DFT results

1. monoclinic IRb4Sn2Te9 (space group #8), dopants on nearby sites: r²SCAN closest separation of the I atom pair 3.849 Å